[optB88-vdW//rev-vdW-DF2] cyclo[C(CHCH₂)CH(O)CHCHCH](ads) on Rh(100) (remark: the same calculation in rev-vdW-DF2 missed its lab check): formation energy (against CH4(g), H2O(g) and H2(g)) = 5.76 eV